{"compound": "CdSnO₃", "space_group": "Pca2₁, #29", "method": "MACE-MPA-0 (machine-learned potential)", "V/N [Å^3/atom]": 13}